Calculated properties

We ran PBE0-D3(BJ)//ωB97X-D3(BJ) on the gas-phase reaction of MoCl$_4$ with Al(N(CH$_3$)$_2$)3 giving Mo(N(CH$_3$)$_2$)Cl$_3$ and Al(N(CH$_3$)$_2$)2Cl by ligand exchange (remark: not checked against measurements) and found that its ΔH$_r$(T = 298 K) is -73.2 kJ mol⁻¹. When the gas-phase reaction AlCl2(OMe) → AlHCl2 + HCHO is calculated with r2SCAN-D4//PBE0-D3(BJ) (remark: not checked against measurements), the 298 K reaction enthalpy is 220.8 kJ mol⁻¹.